First-principles data

According to HISS, neutral V(Mo) in orthorhombic CuMoO4 (Cmcm) (36-site supercell) has a calculated widest gap near the Fermi level of 4.206 eV, a calculated gap between filled and empty levels of 4.206 eV, a net spin moment of the cell of 10 μB and a largest spin moment on one atom of 0.957 μB.

According to HSE06+D3(BJ), trigonal SnPt3S4Se4 (P-3m1) has a calculated widest gap near the Fermi level of 0.910 eV and a calculated gap between filled and empty levels of 0.910 eV.

According to rev-vdW-DF2+U, MgZnSeTe (R3m) has a calculated widest gap near the Fermi level of 1.650 eV and a calculated gap between filled and empty levels of 1.650 eV.

At the HSE06 level, orthorhombic In4P3As (I2_12_12_1) shows a calculated widest gap near the Fermi level of 1.107 eV and a calculated gap between filled and empty levels of 1.107 eV.